First-principles data

scalar-relativistic PBE0 gives an isolated pair of neutral Ge and Kr atoms (lowest electronic state found, classical scattering by the repulsive part of the potential, by centre-of-mass energy) (remark: not checked against measurements) a momentum-transfer cross section (at 100 eV) of 4.32 Å², a momentum-transfer cross section (at 300 eV) of 2.58 Å², a momentum-transfer cross section (at 1000 eV) of 1.41 Å² and a momentum-transfer cross section (at 3000 eV) of 0.736 Å².
scalar-relativistic ωB97M-V gives a neutral Xe atom interacting with a neutral Au atom in vacuum (lowest electronic state found, classical scattering by the repulsive part of the potential, by centre-of-mass energy) (remark: not checked against measurements) a momentum-transfer cross section (at 100 eV) of 5.91 Å², a momentum-transfer cross section (at 300 eV) of 3.93 Å², a momentum-transfer cross section (at 1000 eV) of 2.30 Å² and a momentum-transfer cross section (at 3000 eV) of 1.29 Å².
scalar-relativistic MP2 gives a neutral Cd atom interacting with a neutral Sb atom in vacuum (lowest electronic state found, classical scattering by the repulsive part of the potential, by centre-of-mass energy) (remark: not checked against measurements) a momentum-transfer cross section (at 100 eV) of 5.42 Å² and a momentum-transfer cross section (at 300 eV) of 3.58 Å².
scalar-relativistic PBE0 predicts that an isolated pair of neutral Rb and Ir atoms (lowest electronic state found, classical scattering by the repulsive part of the potential, by centre-of-mass energy) (remark: not checked against measurements) has a momentum-transfer cross section (at 100 eV) of 4.92 Å², a momentum-transfer cross section (at 300 eV) of 3.26 Å², a momentum-transfer cross section (at 1000 eV) of 1.88 Å² and a momentum-transfer cross section (at 3000 eV) of 1.04 Å².